Calculated properties

formula	symmetry	system	method	remark	result
Ga3Al2B3P8	P222	Sn substituting for Ga (site 2 of 2), 1 in 6	DFT (LDA)	doubtful: it includes the strain energy of another functional's geometry	energy of substitution 1.57 eV
tetragonal MnNb2Ta2(110)	I4/mmm	film 8.9 angstroms in thickness	r²SCAN+rVV10	-	vacuum work function 4.64 eV
monoclinic Ba6SSe5	C2/m	substitutional tellurium impurity at the selenium site (site 2 of 3), on 1 of 15 sublattice sites	r²SCAN+D3(BJ)-ATM	-	calculated largest spacing between adjacent energy levels near the Fermi level 2.327 eV; calculated HOMO-LUMO energy gap ΔE_HL 2.327 eV
tetragonal Ga3MgPt	I4mm	-	DFT-PBEsol	-	lowest q = 0 optical phonon frequency ν_opt (minus sign if imaginary) 87.10 cm-1
rhombohedral Ag2BaGa4Pd	R-3m	-	MACE-MPA-0 (machine-learned potential)	-	c44 18.15 GPa; ν (Hill average) 0.357; isotropic aggregate V_P 3.155 km/s; speed of sound (shear waves, polycrystal) 1.487 km/s; Debye temperature from elastic constants 179.9 K
PbSnSSe	P21/m	-	DFT-HSE06	-	ΔE_f -0.48 eV/atom
triclinic PbS4Sn2Zn	P1	substitutional aluminum impurity at the zinc site, on 1 of 4 sublattice sites	rev-vdW-DF2	doubtful: it includes the strain energy of another functional's geometry	energy of substitution -0.38 eV
InNiO3	R3c	-	r²SCAN+rVV10	-	net spin moment 0.20 Bohr magnetons per atom
Fe2Co	Fmmm	-	DFT-PBEsol	-	unit-cell parameter a 2.787 angstrom; lattice constant b 3.970 angstrom; unit-cell edge length c 11.88 angstrom; theoretical density 8.625 g/cm³; mean nearest-neighbor separation 2.413 angstrom; shortest interatomic contact 2.413 angstrom
orthorhombic AlGe2InO7	Imma	-	DFT-PBEsol	-	electron effective mass m* 0.23 mₑ
Pt3Cu7	C2/m	-	optPBE-vdW	-	density of electronic states g(E) within roughly 0.2 eV on either side of the Fermi level 0.404 states/eV per atom
monoclinic GaInSe3	P2_1/m	2D slab, 3-layer	rVV10	doubtful	ionisation energy 5.61 eV